First-principles data

When Sr/Ta co-substituted Pca2₁ ZrO2 (Sr on 6.25% of cation sites, Ta on 12.5% of cation sites) (stress-free, one quasi-random Zr26Ta4Sr2O64 cell) is calculated with r²SCAN (remark: not checked against measurements), the mean electronic dielectric constant is 5.02. When As on Al's site in InAlP2 [P-4m2] (with the pure elements as reservoirs) is calculated with rev-vdW-DF2 with HSE06 band edges (remark: not checked against measurements), the midgap formation energy is 2.76 eV and the most stable charge state with the Fermi level at midgap is 0.00 e. We ran r²SCAN on interstitial Cl in amorphous InGaZnO4 of low density (4.75 g/cm³) (charge -1, as a chloride ion, with Cl bonded to Zn at 2.36 Å, In at 2.50 Å) (remark: a learned potential made the glass) and found that its harmonic wavenumber of the highest localised defect vibration (host immobilised) is 242 cm-1 and its QTAIM charge of that Cl atom is -0.63 e. When the Cd(In) defect in cubic InAs [F-43m, #216] (charge -1, no free-carrier scattering, 1e20 defects/cm³) is calculated with r²SCAN + T-matrix and Boltzmann transport (remark: this method missed its lab check on dopants that give free carriers; the defect's scattering is probably a little low; the host's gap nearly or wholly closes in this functional), the 300 K lattice thermal conductivity with phonon MFPs boundary-limited to 20 nm is 3.05 W/m-K, the 300 K lattice thermal conductivity with phonon MFPs boundary-limited to 100 nm is 6.52 W/m-K and the 300 K lattice thermal conductivity with phonon MFPs boundary-limited to 1000 nm is 13.1 W/m-K. When extra C atom at an interstitial site near the amorphous SiO2/amorphous InGaZnO4 interface (1.4 Å into the amorphous InGaZnO4 from interface 2, bonded to 1 Ga + 2 O at charge +2, bonded to 2 O + 1 Zn at charge 0) is calculated with HSE (remark: one site in one model), the spin-only total magnetic moment of the supercell, charge state +2 is 0.00 Bohr magnetons, the minimum bond length at the C atom (C–O bond), charge state +2 is 1.232 Å and the intrinsic atomic orbital charge, C atom, q = +2 is 0.33 e. When an O atom (bonded to 1 In, 1 Ga and 2 Zn; 3.21 Å from the defect) at interstitial H (charge +1; as a hydroxyl; nearest metals Zn at 2.4 Å, Zn at 2.5 Å, In at 2.5 Å, Ga at 2.7 Å and In at 2.7 Å) in amorphous In-Ga-Zn oxide (In:Ga:Zn = 2:1:3) is calculated with LAK on r²SCAN geometries (remark: such values missed their lab check; a learned potential made the glass; includes a lasting rearrangement of the glass), the ¹⁷O C_Q is 1.67 MHz. When Sn(NMe2)4 adsorbed on hydroxylated bixbyite In2O3(111), with 3.4 bridging OH per nm² (coverage 0.56 per nm², intact) is calculated with ωB97M-V//r²SCAN+rVV10 (remark: not checked against measurements; a bond of the surface opens), the E_slab+ads − E_slab − E_ads,free is -2.25 eV. When a Zn atom (bonded to 5 O; 3.78 Å from the defect) at an O vacancy (charge +2; the missing O was bonded to 2 In and 1 Zn; nearest metals Zn at 2.3 Å, In at 2.3 Å, In at 2.5 Å, Zn at 3.0 Å and Zn at 3.1 Å) in amorphous indium-zinc oxide (5:1 In:Zn) is calculated with LAK on r²SCAN geometries (remark: such values missed their lab check; a learned potential made the glass), the ⁶⁷Zn C_Q is 20.7 MHz. We ran r²SCAN-D4/SMD//B3LYP-D4 on the aqueous cleavage of the Si-O bond of Si(CH3)(OH)2-OSiH3 (a cluster model of a low-k organosilicate) by water (helped by F⁻) (3 further explicit waters, etchant at 1 mol/L, associative path) (remark: this method missed its lab check) and found that its ΔG(separated reactants → intermediate adduct) at 25 °C is 73.1 kJ/mol and its free energy of the second transition state (Si–O bond breaking and hydrogen transfer) with respect to the isolated reactants at 25 °C is 78.3 kJ/mol. We ran rev-vdW-DF2 on the band of the symmetric C-H stretch of CH2 bonded to Al and C (one mode per cell) at the reacting site after the step O-H* + AlEt3 → O-AlEt2* + C2H6 on (-111) facet of monoclinic HfO2 hydroxylated to 2.3 terminal and 2.3 bridging OH sites per nm² (1.3 nm² cell) (remark: not checked against measurements; the product may have lower forms) and found that its infrared intensity I⊥ (per cell, field perpendicular to the surface plane) is 7.5 km/mol. We ran rev-vdW-DF2 on the band of the symmetric C-H stretch of CH3 bonded to Ir (one mode per cell) at the reacting site after the step GaMe3 → GaMe2* + Me* on bare Ir(111) surface (1.0 nm² cell) (remark: such values missed their lab check in r2SCAN+rVV10; the product may have lower forms) and found that its harmonic frequency is 2914 cm-1. We ran B3LYP-D4/C-PCM on aqueous-phase W–O bond scission in the WO3 cluster model WO2(OH)-OWO2OH by HO2⁻ without O–O cleavage in the anion (3 further explicit waters, etchant at 1 mol/L, a path on which the metal first binds the new group) (remark: this method missed its lab check; the metal has fewer neighbors than in many solids, so may react far more easily than its film; the metal may hold too few waters; ωB97M-V's barriers on metals are below measured ones; forms with a further bridge, which can be much lower, were left out) and found that its free energy difference at 25 °C between the two points that fix the ωB97M-V barrier (upper minus lower) is 44.5 kJ/mol. When subsurface interstitial H in the ferromagnetic Ni(111) slab (the most weakly bound atom of an adsorbed layer of 10.5 H atoms/nm² (5 per cell), with the others left on the surface, most stable site 2.15 to 4.3 Å deep) is calculated with rev-vdW-DF2, the magnitude of the largest host-atom displacement from all H in the simulation cell is 0.09 Å and the substrate distortion energy E_dist per cell from all hydrogen atoms combined is 0.12 eV. We ran PBEsol on r²SCAN geometries on aluminum diffusion via vacancies in hexagonal TaN [P-62m, #189] (on Ta's site, paired with a vacancy of Ta) (remark: the same calculation in r2SCAN missed its lab check; may not be converged with the cell's size) and found that its activation energy of diffusion at a fixed vacancy concentration is 4.19 eV. We ran optB88-vdW//rev-vdW-DF2 on Rh(C2H4)2* → Rh(C2H4)* + C2H4* over RhAl(110) terminated by Al and Rh, AlCl precoverage 5.9 nm⁻² (1.01 nm² cell) (remark: the same calculation in rev-vdW-DF2 missed its lab check on clean surfaces' barriers; the barrier may be too high, as the path starts above the reactants' lowest state; the layer rearranges into a higher form than its reference, and a lower one may exist; the barrier may be too low, as DFT didn't follow the whole path) and found that its activation energy from the adsorbed reactant is 2.62 eV and its change in transition-state energy from the clean surface, with both energies relative to the gas is 1.13 eV. We ran GGA-PBEsol on the band of the bend of OH bonded to Hf and Zr (the higher in wavenumber of 2 such; one mode per cell) at the reacting site after the step O-H* + HfCl4 → O-HfCl3* + HCl on hydroxylated (-111) face of monoclinic-phase ZrO2 with bridge-bonded OH at an areal density of 4.5 nm⁻² (1.3 nm² cell) (remark: such values missed their lab check in r2SCAN+rVV10; the product may have lower forms) and found that its harmonic frequency is 727 cm-1.